Rh [Fm-3m], interstitial fluorine diffusion, at the highest saddle for diffusion in three dimensions, F next to 6 Rh
functional: r²SCAN
shortest fluorine-rhodium distance: 2.12 Å
distance from F to the nearest ideal Rh lattice site: 1.84 Å
F jump distance: 1.65 Å